First-principles data

FeCo₄Ga₅ (P4/mmm, no. 123), (110) surface, 8.0 Å thick film by hybrid DFT (HSE06) → magnetic moment 0.9 μB/atom
V₅Ga₃ (I4̄m2, no. 119), (100) surface, 9.1 Å thick film by PET-OMAD-S (machine-learned potential) → surface energy 2.2 J/m2
TaNbIn (I4mm, no. 107), (100) surface, 5.2 Å thick film by hybrid DFT (HSE06) → work function 3.4 eV
NbWMo₆ (P4/mmm, no. 123), substitutional Bi on the W site (Bi_W), 1 of 4 replaced by optPBE-vdW (remark: doubtful: it includes the strain energy of another functional's geometry) → substitution energy 2.4 eV